Calculated properties

Within r2SCAN+rVV10, an Al-on-Te substitution (3-fold site) in β-arsenic(III) telluride (1 of 21 replaced) is found to have a doped-site bond distance d_avg, averaged over the 3 nearest neighbours of 2.676 angstrom and a lattice volume change on a per-atom basis of -1.650 %.
Within DFT-r2SCAN, a Mo-on-Pb substitution (3-fold site) in minium (lead tetroxide) (1 of 12 replaced) is found to have a doped-site bond distance d_avg, averaged over the 3 nearest neighbours of 1.763 angstrom and a lattice volume change on a per-atom basis of 5.042 %.
A Ga-on-Si substitution in cubic barium disilicide (with 6.25% gallium) was studied in DFT-r2SCAN (remark: doubtful), where its doped-site bond distance d_avg, averaged over the 3 nearest neighbours equals 2.516 angstrom.
An Au-on-Ag substitution in monoclinic silver(I) carbonate (1 of 12 replaced) was studied in DFT-r2SCAN (remark: doubtful: the result may have an error that comes from the set-up or the analysis), where its doped-site bond distance d_avg, averaged over the 3 nearest neighbours equals 2.284 angstrom.